First-principles data

crystal & symmetry & case & theory & result \\
\hline
In6GaP7 & R3 & - & HISS & theoretical direct band gap 2.045 eV; reciprocal of the direction-averaged inverse hole effective mass 0.210 m_e \\
VCoSi & P-62m & - & r²SCAN & density of states N(E) averaged over approximately EF ± 0.2 eV 0.751 states/eV per atom; spin polarisation in the vicinity of the Fermi level 15.79 %; maximum site-projected spin moment 0.740 Bohr magnetons \\
NbNi2 & Immm & [001]–[100] shear strain: +1.2% & r²SCAN & density of states N(E) averaged over approximately EF ± 0.2 eV 0.701 states/eV per atom; average vF 3.962 10⁵ m/s; strain energy per atom 0.295 meV/atom; shear component of the stress tensor 0.586 GPa \\
Ni6SiGe & R-3m & +0.5% uniaxial deformation along [0001] & r²SCAN & lattice constant a 4.945 Å; lattice parameter c 24.37 Å; D_calc 8.744 g/cm3; ⟨dNN⟩ 2.452 Å; minimum first-shell distance around Ni 2.446 Å; maximum first-shell bond length around nickel 2.524 Å \\
AsCl3 & R-3 & - & r²SCAN+D3(BJ) & cell volume per atom 29.9 Å³/atom \\
Mg2Cd3S4Se & Imm2 & - & PET-OMAD-S (machine-learned potential) & frequency of the lowest Γ-point optical mode (negative values denote imaginary frequencies) 37.41 1/cm \\
SrAg2SnS4 & I222 & -0.8% uniaxial strain along [010] & PET-OMAD-S+D3(BJ) (machine-learned potential) & strain energy per atom 0.162 meV/atom; uniaxial stress σ (positive in tension) -0.301 GPa \\
RhPd4Zn5 & P4/mmm & +2% uniaxial deformation along [001] & PBEsol & cell volume per atom 13.7 Å³/atom \\
Pt7Cu & Fm-3m & - & M06-SX & density of states N(E) averaged over approximately EF ± 0.2 eV 0.546 states/eV per atom \\
Cd4S3Se & Pm & - & HSE06 & theoretical bandgap 1.92 eV \\
InAl3NAs3 & P3m1 & - & PET-MAD-S 1.6 (machine-learned potential) & cell volume per atom 20.9 Å³/atom \\
AmOI & - & sheet & PBEsol & magnetization M 2.00 μ_B/atom \\
Sc2AsSb & P4/mmm & - & HSE06 & density of states N(E) averaged over approximately EF ± 0.4 eV 0.102 states/eV per atom \\
Cd3PbSe4 & Pm-3m & - & HSE06 & density of states N(E) averaged over approximately EF ± 0.2 eV 0.095 states/eV per atom \\
SrGeP2O8 & C2/m & - & DD-r²SCANH & strong optical absorption onset E_onset at 10 μm⁻¹ 9.724 eV; spectral reflectance at 589 nm 4.872 %; real part of the complex refractive index at 589 nm 1.567; 589 nm extinction coefficient 0.000; real part of the complex refractive index at 193 nm 1.649; 193 nm extinction coefficient 0.000 \\
Ti3Pd2PtIn3 & P-62m & +3.6% uniaxial deformation along [0001] & HSE06 & magnetization M 0.30 μ_B/atom \\